DFT results

With r2SCAN+rVV10, we obtain for Bi3AgTe5 (C2/m, no. 12) an energy of formation of -0.21 eV/atom.
With r²SCAN, we obtain for BaSrCa2Pd (P4/mmm) a net moment of 0.11 μB/atom.
Calculations on vanadium monotelluride (P4/nmm, no. 129) with r2SCAN+rVV10 yield a net moment of 0.00 μB/atom.
With r2SCAN+rVV10, we obtain for Sn6PSe3S2 (C2/m, no. 12) an absorption of a small sphere in water (400 to 700 nm) of 8.4 μm²/μm³ and an absorption of a small sphere in water (700 to 1350 nm) of 2.6 μm²/μm³.
With r2SCAN+rVV10 shifted to the HSE06 gap, we obtain for Pb2LiCsBr6 (R3, no. 146) an onset of direct absorption at 1 per μm of 3.46 eV, a calculated onset above band gap of 0.09 eV, an onset of direct absorption at 10 per μm of 3.79 eV, a direct absorption at 589 nm of 0.00 per μm and an efficiency of an ideal solar cell 0.5 μm thick by direct absorption of 1.5 %.
Calculations on Mg2In9Ga (P4/mmm) with r²SCAN yield a states at the Fermi level of 0.40 per eV per atom.
With r²SCAN, we obtain for Ti2Ba2O5 (Imma, no. 74) a Curie temperature of 384 K, a mean field temperature of 591 K, a Curie Weiss temperature of 587 K and a magnon bandwidth of 757 meV.
Calculations on Pd9Zn2Bi (P4/mmm) with r²SCAN yield a reflectance (450 nm) of 64 %, a reflectance (550 nm) of 65 %, a reflectance (633 nm) of 65 % and a reflectance (650 nm) of 66 %.
With r2SCAN+rVV10, we obtain for Rb7H5Cl (Cmcm, no. 63) a nearest neighbours (Rb–H) of 2.84 Å and a nearest neighbours (Rb–Cl) of 3.31 Å.
With r2SCAN+rVV10, we obtain for ZrSc2Sb3 (I4/mmm, no. 139) a resistivity times mean free path along worst axis of 22.6 ×10⁻¹⁶ Ω m².
Calculations on Ga12AgY3 (P4/mmm, no. 123) with r²SCAN yield a mean Bader charge (Y) of 1.51 e, a mean Bader charge (Ag) of -0.24 e and a mean Bader charge (Ga) of -0.36 e.
With r2SCAN+rVV10, we obtain for NbBaCsS4 (P21/m, no. 11) a hole mass (along b) of 0.72 m_e, a hole mass (at 6° from a) of 4.2 m_e and a hole mass (at 6° from the normal to the ab plane) of 30 m_e.
Calculations on cobalt triantimonide skutterudite with r²SCAN yield a nearest neighbours (Co–Sb) of 2.53 Å.
With r²SCAN, we obtain for Al5ZnCo4 (P4/mmm, no. 123) an interband ε2 (0.5 eV) of 54, an interband ε2 (0.75 eV) of 47, an interband ε2 (1 eV) of 33, an interband ε2 (1.25 eV) of 31, an interband ε2 (1.5 eV) of 25 and an interband ε2 (2 eV) of 18.
Calculations on ZnMg2TeO6 (R3, no. 146) with r²SCAN yield a gap slope with pressure of 32.1 meV/GPa, a calculated gap slope with log volume of -4.67 eV, a calculated least direct gap slope with log volume of -4.57 eV and a hydrostatic bulk modulus of 146 GPa.
With r2SCAN+rVV10 shifted to the HSE06 gap, we obtain for CsK2TeF (P4/mmm) a refractive index at 589 nm (across c) of 2.03 and a refractive index at 589 nm (along c) of 2.06.
With r²SCAN, we obtain for Sr2AgAu4Al3 (P-4m2) a states at Fermi level with spin-orbit coupling of 0.41 per eV per atom.
With r2SCAN+U, we obtain for PuMn2Ba3O9 (P-3m1, no. 164) an electrons per atom (filled shells, Ba 5p) of 5.9, a band centre from the Fermi level (filled shells, Ba 5p) of -11.13 eV, an electrons per atom (filled shells, Mn 3d) of 4.8, a band centre from the Fermi level (filled shells, Mn 3d) of -4.31 eV, an electrons per atom (filled shells, Pu 6d) of 1.7 and a band centre from the Fermi level (filled shells, Pu 6d) of -4.12 eV.
With HSE, we obtain for CuH10As4O16 (P-1, no. 2) a calculated least direct gap of 4.65 eV.
Calculations on GdCsTeSe (P63mc, no. 186) with r2SCAN+rVV10 yield an electron density of states mass of 0.97 m_e, an effective density of conduction states at 300 K of 2.4e+19 per cm³, a distance to the next conduction band of its spin of 0.00 eV, a hole mass of 0.87 m_e, a hole density of states mass of 2.9 m_e and an effective density of valence states at 300 K of 1.2e+20 per cm³.
With r2SCAN+rVV10, we obtain for Ba5Te4I (Immm, no. 71) a reflectance (450 nm) of 20 %, a reflectance (550 nm) of 15 %, a reflectance (633 nm) of 12 % and a reflectance (650 nm) of 11 %.
With r2SCAN+rVV10, we obtain for ScAuSrTe3 (Pnma, no. 62) an electrons per atom (filled shells, Au 5d) of 9.8, a band centre from the valence band top (filled shells, Au 5d) of -4.73 eV, an electrons per atom (filled shells, Sc 3d) of 1.7, a band centre from the valence band top (filled shells, Sc 3d) of -2.68 eV, an electrons per atom (filled shells, Te 5s) of 1.8 and a band centre from the valence band top (filled shells, Te 5s) of -11.55 eV.
With r²SCAN, we obtain for GaNaGe (P63/mmc, no. 194) a mean electron mass of 0.44 m_e.
Calculations on C18H10CrN2O6 (P-1, no. 2) with r2SCAN+rVV10 yield an energy above hull of 376 meV/atom, a cohesive energy of 5.42 eV/atom and a density of 1.66 g/cm³.
Calculations on Al9Cu4Y11 (Cmmm, no. 65) with r²SCAN yield an electrons per atom (filled shells, Y 4d) of 2.2, a band centre from the Fermi level (filled shells, Y 4d) of -2.01 eV, an electrons per atom (filled shells, Cu 3d) of 9.6, a band centre from the Fermi level (filled shells, Cu 3d) of -3.59 eV, an electrons per atom (filled shells, Al 3p) of 2.3 and a band centre from the Fermi level (filled shells, Al 3p) of -2.12 eV.
With r²SCAN, we obtain for Zn3PtBa4 (Pmm2, no. 25) a width of hyperbolic range of 0.00 eV and a mean interband ε2 from 800 to 2500 nm of 30.
With r2SCAN + spin-orbit coupling, we obtain for CaRbBrCl2 (P4/mmm, no. 123) a valence spin splitting of 0.00 meV, a valence spin splitting coefficient α of 0.00 eV Å, a conduction spin splitting of 0.00 meV and a conduction spin splitting coefficient α of 0.00 eV Å.
Calculations on GaPtTi (P63/mmc, no. 194) with r²SCAN yield a nearest neighbours (Pt–Ga) of 2.52 Å and a nearest neighbours (Ti–Ti) of 2.77 Å.
Calculations on the 193Ir Mössbauer effect in IrRu11Ba20O48 (Pm, no. 6) with r²SCAN yield an isomer shift against Ir metal (Ir) of -0.75 mm/s.
Calculations on Ga4AuIr3La2 (P-4m2, no. 115) with r²SCAN yield an electrons per atom (filled shells, La 5d) of 2.0, a band centre from the Fermi level (filled shells, La 5d) of -2.93 eV, an electrons per atom (filled shells, La 4f) of 0.2, a band centre from the Fermi level (filled shells, La 4f) of -1.94 eV, an electrons per atom (filled shells, Ir 5d) of 8.1 and a band centre from the Fermi level (filled shells, Ir 5d) of -2.64 eV.
With r²SCAN, we obtain for CdRb2SiO4 (C2221, no. 20) an energy of formation of -2.20 eV/atom.
With r²SCAN, we obtain for La3CaGe2 (Pmc21, no. 26) a field gradient Vzz (Ca) of -0.26 ×10²¹ V/m², a field gradient's asymmetry (Ca) of 0.55, a quadrupole coupling size (Ca) of 0.261 MHz and a highest NQR line (Ca) of 0.054 MHz.